Crystal & Symmetry & System & Theory & Remark & Result & expt. \\
\hline
ZrPtGe2 & Pmn21 & (100) surface, 4.1 Å film & r2SCAN & - & mean density of states in a window of roughly ±0.2 eV centred on EF 0.406 states/eV per atom & - \\
SnHf & - & (11-20) thin film, t ≈ 8 Å, outermost Hf atoms replaced with Li & PBEsol & - & work function φ 3.56 eV & - \\
Ta2AsP & Imm2, no. 44 & (010) facet, d_slab = 5.1 Å & SevenNet-l3i5 (machine-learned potential) & - & surface energy per unit area 2.12 J m-2 & - \\
InGa5Al2P6Sb2 & Fmm2 & - & r2SCAN & - & formation energy from the elements -0.43 eV per atom & - \\
wolframite-type NbScO4 & P2/c, no. 13 & (001) facet, d_slab = 10.1 Å & PBEsol & - & average nearest-neighbor distance ⟨dNN⟩ 1.916 Å; vertical distance between the film's topmost and bottommost nuclei 9.275 Å; closest atom–atom distance 1.815 Å & - \\
Au & Fm-3m & (111) surface, 11.7 Å film & PBE & - & work function φ 5.33 eV & work function 5.26 eV (fcc, single crystal, (111) face) \\
WMoHf2Li4O12 & C2, no. 5 & - & PBE & - & volume 12.6 Å3/atom & - \\
2H-WTe2 & P63/mmc & sheet, 3 layers & LDA & - & ionisation energy 4.73 eV & - \\
Sn2MgBr6 & P-31m, no. 162 & - & r2SCAN & - & mean clamped-ion dielectric constant 4.857; directionally averaged long-wavelength refractive index 2.204 & - \\
rocksalt TaC & - & neutral V_C, cell size N_atoms = 32 & PBEsol & - & average outward breathing displacement of the defect's nearest neighbours 0.042 Å; largest host-atom relaxation distance 0.042 Å & - \\
GaIn3Se2S2 & P3m1, no. 156 & - & PBEsol+D3(BJ) & - & harmonic mean of the directional hole effective masses 0.168 m_e & - \\
zincblende GaP & F-43m, no. 216 & (110) facet, d_slab = 11.7 Å & HSE06@PBE & - & theoretical Eg 1.86 eV & GaP (F-43m): band gap 2.2 eV (p-type) \\
Mg4S3Te & P3m1, no. 156 & (11-20) facet, d_slab = 6.2 Å & PBEsol & - & theoretical Eg 2.62 eV & - \\
Zn3HgS4 & P3m1, no. 156 & (11-20) facet, d_slab = 7.7 Å & HSE06@PBE & - & theoretical Eg 2.92 eV & - \\
WSSe & R3m, no. 160 & nanosheet, 2-layer slab & PBE+D3(BJ) & doubtful & ionisation energy 5.63 eV & - \\
SiGe & P-6m2, no. 187 & - & r2SCAN & - & cell length a 3.907 Å; c lattice constant 6.451 Å; crystallographic density Dx 3.923 g cm⁻³; average nearest-neighbor distance ⟨dNN⟩ 2.380 Å; closest contact distance among atoms other than hydrogen 2.364 Å & - \\
Ti2Ni2GeSi & Pmn21 & (100) surface, 3.7 Å film & PBE & - & average nearest-neighbor distance ⟨dNN⟩ 2.383 Å; vertical distance between the film's topmost and bottommost nuclei 2.448 Å; closest atom–atom distance 2.250 Å & - \\
IrPtSi2 & Pmn21 & (100) surface, 5.3 Å film & PET-MAD-S 1.6 (machine-learned potential) & - & surface energy per unit area 1.97 J m-2 & - \\
SnGe3S6Se2 & R-3m & - & PET-OMAD-S (machine-learned potential) & - & volume 20.5 Å3/atom & - \\
pyrite FeS2 & Pa-3 & (001) surface, 10.6 Å film & HSE06 & doubtful & ionisation energy 6.08 eV & - \\
GaAlInN3 & P3m1 & - & PBEsol & - & volume 10.1 Å3/atom & - \\
C & - & B_C in a sheet, +2% in-plane biaxial strain, 3.12% B doping & r2SCAN & doubtful: the moment doesn't fit the electron count, so bands are partly filled on this k-mesh & total magnetization of the cell 0.556 μ_B; maximum local spin moment 0.039 μ_B & - \\
KH2P & P21/m & - & PBEsol & doubtful: it includes the strain energy of another functional's geometry & formation energy from the elements -0.28 eV per atom & - \\
MoTaS4 & Pm, no. 6 & nanosheet, 2-layer slab & PBE+D3(BJ) & - & energy of cleavage 0.60 J m-2 & - \\
SnSb2Se2Te2 & R3m, no. 160 & - & HSE06 & - & theoretical Eg 0.22 eV & - \\
Cd2MgS3 & P3m1 & As substituting for S (next to 1 Cd and 3 Mg), 1 in 12 & PBEsol & - & substitution energy E_sub 3.14 eV & - \\
α-Bi2Se3 & - & nanosheet, 3-layer slab & PBE+D3(BJ) & - & ionisation energy 5.47 eV & - \\
Ge2SnSiO8 & Immm & - & MS2 & - & theoretical Eg 2.30 eV & - \\
cubic SrF2 & - & (110) facet, d_slab = 10.0 Å & HSE06@PBE & - & EA 0.74 eV & - \\
Sn2MgO5 & Cmcm, no. 63 & (001) facet, d_slab = 5.1 Å & PBEsol & - & ionisation energy 5.92 eV & - \\
Al2Zn & P-3m1, no. 164 & Mg_Zn, in-plane biaxial strain of -3%, (0001) orientation (pseudocubic {111}), 1-in-9 substitution & PBE & - & cell length a 2.741 Å; c lattice constant 7.220 Å; mean dopant-site bond length (CN = 12) 2.838 Å; relative change in volume per atom 0.680 % & - \\
TiHfS4 & P2/m, no. 10 & nanosheet, 1-layer slab & PBE & - & ionisation energy 6.02 eV & - \\